First-principles data

When a Sn$_{\mathrm{Sc}}$ center in amorphous Sc$_{40}$O$_{60}$ (mean across sites) is calculated with HSE (remark: this method missed its lab check; a learned potential made the glass), the vertical charge transition level above the VBM, charge 0 to +1 is 2.41 eV, the vertical CTL (0 → +1) depth from the CBM is 3.07 eV, the vertical charge transition level above the VBM, charge 0 to -1 is 4.62 eV, the vertical CTL (0 → -1) depth from the CBM is 0.86 eV, the vertical charge transition level above the VBM, charge -1 to 0 is 1.73 eV and the vertical CTL (-1 → 0) depth from the CBM is 3.76 eV.

When a P$_{\mathrm{Si}}$ center in amorphous Al$_{25}$Si$_{12.5}$O$_{62.5}$ (mean across sites) is calculated with HSE (remark: this method failed its lab check; a learned potential made the glass; HSE06 spreads holes too much in silica), the (1+/0) donor level above the valence band is 4.91 eV, the (1+/0) donor level below the conduction band is 0.83 eV, the (0/1−) acceptor level above the valence band is 3.17 eV, the (0/1−) acceptor level below the conduction band is 2.57 eV, the (1+/1−) transition level above the valence band is 4.04 eV and the (1+/1−) transition level below the conduction band is 1.70 eV.

We ran HSE on As on Ta's site in amorphous Ta2O5 (mean over sites) (remark: this method missed its lab check; a learned potential made the glass) and found that its vertical charge transition level above the VBM, charge +1 to 0 is 2.95 eV, its vertical CTL (+1 → 0) depth from the CBM is 1.94 eV, its vertical charge transition level above the VBM, charge -1 to 0 is 1.26 eV, its vertical CTL (-1 → 0) depth from the CBM is 3.63 eV, its vertical charge transition level above the VBM, charge -1 to -2 is 3.89 eV and its vertical CTL (-1 → -2) depth from the CBM is 1.00 eV.

We ran r²SCAN on amorphous (ZrO$_2$)$_{0.62}$(HfO$_2$)$_{0.38}$ (remark: a learned potential made the glass) and found that its static relative permittivity is 21.655.